First-principles data

- hexagonal LaPO4: r²SCAN volumetric mass density 3.97 g/cc, decomposition energy ΔE_d (compound minus competing phases) 36 meV/atom, crystal binding energy relative to isolated atoms 6.38 eV atom⁻¹ [measured: LaPO4 (monazite, P21/c): density 5.08 g/cm³ (calculated from cell)]
- lead titanium technetium oxide (Pb2TiTcO6) [C2/m, No. 12]: HSE06 volumetric mass density 8.85 g/cc
- copper tantalum sulfide (CuTaS2) [R3m, No. 160]: r²SCAN volumetric mass density 7.87 g/cc, crystal binding energy relative to isolated atoms 5.27 eV atom⁻¹
- AcGeN [P21/c]: r²SCAN+rVV10 volumetric mass density 8.08 g/cc, decomposition energy ΔE_d (compound minus competing phases) 85 meV/atom, crystal binding energy relative to isolated atoms 5.15 eV atom⁻¹
- lanthanum manganese iron oxide (La2MnFeO6) [P-1, No. 2]: r²SCAN+U volumetric mass density 6.58 g/cc, decomposition energy ΔE_d (compound minus competing phases) 17 meV/atom
- scandium vanadium molybdenum carbide (Sc2VMo2C5) [P63/mmc, No. 194]: r²SCAN volumetric mass density 6.09 g/cc, crystal binding energy relative to isolated atoms 6.64 eV atom⁻¹, total density of states (TDOS) at E_F 0.33 per eV per atom
- nickel hafnium tantalum oxide (Ni2Hf3Ta2O13) [C2/m, No. 12]: PBE volumetric mass density 7.63 g/cc, decomposition energy ΔE_d (compound minus competing phases) 134 meV/atom, crystal binding energy relative to isolated atoms 6.87 eV atom⁻¹
- matlockite-type BaIF [P4/nmm]: optB86b-vdW volumetric mass density 5.51 g/cc, decomposition energy ΔE_d (compound minus competing phases) -65 meV/atom [measured: BaIF (P4/nmm): density 5.45 g/cm³ (Eu-doped)]
- lithium nickel oxide (LiNi3O4) [Immm, No. 71]: r²SCAN+U volumetric mass density 5.82 g/cc, decomposition energy ΔE_d (compound minus competing phases) 9 meV/atom, total density of states (TDOS) at E_F 0.06 per eV per atom
- CuTeCl [Pm]: r²SCAN+rVV10 volumetric mass density 5.16 g/cc, crystal binding energy relative to isolated atoms 3.05 eV atom⁻¹
- La(SeO4)Br [C2/m, No. 12]: r²SCAN volumetric mass density 4.58 g/cc, decomposition energy ΔE_d (compound minus competing phases) 15 meV/atom, crystal binding energy relative to isolated atoms 4.59 eV atom⁻¹
- intermetallic Th2Pd2Sn [P4/mbm, No. 127]: r²SCAN volumetric mass density 11.02 g/cc, decomposition energy ΔE_d (compound minus competing phases) -17 meV/atom, crystal binding energy relative to isolated atoms 5.56 eV atom⁻¹, total density of states (TDOS) at E_F 0.46 per eV per atom
- ZrNiSi [Pnma]: r²SCAN volumetric mass density 6.63 g/cc, decomposition energy ΔE_d (compound minus competing phases) -36 meV/atom, crystal binding energy relative to isolated atoms 5.94 eV atom⁻¹, total density of states (TDOS) at E_F 0.158 per eV per atom
- rubidium palladium antimonide (Rb2PdSb2) [Cmcm, No. 63]: r²SCAN volumetric mass density 4.78 g/cc, decomposition energy ΔE_d (compound minus competing phases) -54 meV/atom, crystal binding energy relative to isolated atoms 2.73 eV atom⁻¹
- rubidium lithium aluminum oxide (Rb2Li3AlO4) [Ibam, No. 72]: r²SCAN volumetric mass density 3.55 g/cc, decomposition energy ΔE_d (compound minus competing phases) -29 meV/atom, crystal binding energy relative to isolated atoms 4.34 eV atom⁻¹
- intermetallic Li2MgPd3In2 [Pm, No. 6]: r²SCAN+rVV10 volumetric mass density 7.56 g/cc, decomposition energy ΔE_d (compound minus competing phases) 39 meV/atom, crystal binding energy relative to isolated atoms 3.52 eV atom⁻¹, total density of states (TDOS) at E_F 0.32 per eV per atom